First-principles data

## zinc-blende Ge<sub>0.5</sub>Si<sub>0.5</sub> in #216, substitutional Fe impurity at the Si site
DD-RSH-CAM results
nearest-neighbor Fe-Ge distance (charge state 0): 2.44 Å
off-center distance of the Fe dopant, charge state 0: 0.08 Å
nearest-neighbor Fe-Ge distance (charge state -1): 2.43 Å
off-center distance of the Fe dopant, charge state -1: 0.06 Å
nearest-neighbor Fe-Ge distance (charge state -2): 2.41 Å
off-center distance of the Fe dopant, charge state -2: 0.08 Å